Simulation summary

Calculations on an O atom (bonded to 2 Si at 1.62 to 1.67 Å with an angle of 128°; 5.7 Å from the defect's centre; 1.0 Å into the amorphous SiO2 from the interface) at interstitial H (charge -1; 4.5 Å into the Si from the interface) in a stack of SiO2/Si(110) interface with HSE06 (remark: one small model of the interface) yield an intrinsic-atomic-orbital (IAO) charge of O (ground state) of -0.90 e.

Calculations on an O atom (bonded to 1 C at 1.47 Å and 1 Si at 1.64 Å with an angle of 115°; bonded to the added C; 0.8 Å into the amorphous SiO2 from the interface at the Si face (0001) of 4H-SiC) at interstitial C (charge 0; 1.0 Å into the amorphous SiO2 from the interface at the Si face (0001) of 4H-SiC) in a stack of SiO2/4H-SiC (polar faces) with HSE06 (remark: one small model of the interface; a bond of the stack has broken) yield an intrinsic-atomic-orbital (IAO) charge of O (ground state) of -0.66 e.